Simulation summary

Formula	Symmetry	measured	Functional	RPA mass density [g/cm3]
AgCuI2	I-42d	-	derived from the RPA on the volume (on r2SCAN's orbitals)	5.711
AgBa₂O₃	Immm, #71	-	derived from the RPA on the volume (on r2SCAN's orbitals)	6.58
AlCu₄La	Cmmm, #65	-	derived from the RPA on the volume (on r2SCAN's orbitals)	7.08
AlO(OH)	Cmc21	AlO(OH) (diaspore, Pnma): density = 3.4 g/cm³	derived from the RPA on the volume (on r2SCAN's orbitals)	3.021
HfScSi₂	Amm2, #38	-	derived from the RPA on the volume (on r2SCAN's orbitals)	6.70
InAuO₂	P6₃/mmc, #194	-	derived from the RPA on the volume (on r2SCAN's orbitals)	9.687
B1 MgO	-	density = 3.58 g/cm³ (periclase, 298 K)	derived from the RPA on the volume (on r2SCAN's orbitals)	3.613
mullite-type Al₄Bi₂O₉	-	density = 6.12 g/cm³	derived from the RPA on the volume (on r2SCAN's orbitals)	6.171
PtCoO₂	R3̄m, #166	-	derived from the RPA on the volume (on r2SCAN's orbitals)	11.46
AlMn₃	I4/mmm, #139	-	derived from the RPA on the volume (on r2SCAN's orbitals)	6.12
AlHg₂AgTe₄	I4̄, #82	-	derived from the RPA on the volume (on r2SCAN's orbitals)	6.69
Sr₄H₇	P4̄3m, #215	-	derived from the RPA on the volume (on r2SCAN's orbitals)	2.992
SiP₂O₇	P6₃/m, #176	SiP2O7 (AIII, monoclinic, P21/c): density = 3.046 g/cm³ (single crystal, X-ray density, X-ray diffraction)	derived from the RPA on the volume (on r2SCAN's orbitals)	2.911
Y₂CaTe₄	P2/m, #10	-	derived from the RPA on the volume (on r2SCAN's orbitals)	5.08
HfPt₂Si	Pnma, #62	-	derived from the RPA on the volume (on r2SCAN's orbitals)	15.55
2H-CuYO₂	P6₃/mmc, #194	-	derived from the RPA on the volume (on r2SCAN's orbitals)	4.983
Al₂Cu₄Y	I4/mmm, #139	-	derived from the RPA on the volume (on r2SCAN's orbitals)	6.30
InAgTeSe	I2₁2₁2₁, #24	-	derived from the RPA on the volume (on r2SCAN's orbitals)	5.85
InCuSiTe₄	I4̄, #82	-	derived from the RPA on the volume (on r2SCAN's orbitals)	5.67
Cu₂ThGe₂	I4/mmm, #139	-	derived from the RPA on the volume (on r2SCAN's orbitals)	9.66
MgAlBO4	Pnma	density = 3.45 g/cm³ (sinhalite, single crystal, 298 K, natural gem)	derived from the RPA on the volume (on r2SCAN's orbitals)	3.445
γ′-AlNi₃	Pm3̄m, #221	density = 7.3 g/cm³	derived from the RPA on the volume (on r2SCAN's orbitals)	7.42
Al₂Si₂O₇	C2/c, #15	Al2Si2O7 (metakaolinite): density = 2.6 g/cm³ (298 K)	derived from the RPA on the volume (on r2SCAN's orbitals)	3.166
InCd₂AgSe₄	I4̄2m, #121	-	derived from the RPA on the volume (on r2SCAN's orbitals)	5.65